Calculated properties

HSE06 on r2SCAN+rVV10 geometries run on ZrO2 in the orthorhombic Pbcn structure with 37.5% Sn substitution on the cation sublattice, fully relaxed Zr20Sn12O64 supercell, one special quasi-random structure (remark: not checked against measurements; the monoclinic phase is strongly distorted) finished: energy relative to the monoclinic phase = -16.5 meV per formula unit
HSE06 (relaxed in HSE06) run on O interstitial in low-density amorphous InGaZnO4 (5.53 g/cm³), at a site where it rests at charge 0 as a peroxide ion, with O bonded to Ga at 1.86 Å, and O bonded to Zn at 2.12 Å, Zn at 2.14 Å, In at 2.22 Å (remark: a learned potential made the glass; not checked against measurements, and a related check on crystals missed; one site in one model; the glass itself moved as HSE06 relaxed it) finished: transition level below conduction band (0/-1) = 0.10 eV, transition level below conduction band (-1/-2) = 1.29 eV, transition level above valence band (0/-2) = 2.08 eV, transition level above valence band (0/-1) = 2.68 eV, transition level above valence band (-1/-2) = 1.48 eV